Computed values

[r2SCAN] Cr3N (C222_1, orthorhombic): elongation of the crystal's equilibrium form = 1.01, equilibrium crystal shape (ECS) flatness = 1.04, Wulff-averaged surface energy = 2.01 J m⁻², formation energy of a 5 nm nanoparticle = -0.089 eV/atom, Wadell sphericity of the Wulff polyhedron = 0.95, relative area of the {0001} form in the equilibrium morphology = 6.2 %
[r2SCAN] TaMnCo4 (F-43m, cubic): elongation of the crystal's equilibrium form = 1, equilibrium crystal shape (ECS) flatness = 1, Wulff-averaged surface energy = 2.707 J m⁻², formation energy of a 5 nm nanoparticle = 0.098 eV/atom, Wadell sphericity of the Wulff polyhedron = 0.99
[r2SCAN+rVV10] BaLaSn (I4/mmm): elongation of the crystal's equilibrium form = 1, equilibrium crystal shape (ECS) flatness = 1.592, relative area of the most exposed facet family in the Wulff construction = 39 %, Wulff-averaged surface energy = 0.62 J m⁻², formation energy of a 5 nm nanoparticle = -0.527 eV/atom, Wadell sphericity of the Wulff polyhedron = 0.89
[r2SCAN+rVV10] In2BiTe (R-3m, rhombohedral): elongation of the crystal's equilibrium form = 1, equilibrium crystal shape (ECS) flatness = 1.015, Wulff-averaged surface energy = 0.41 J m⁻², formation energy of a 5 nm nanoparticle = -0.086 eV/atom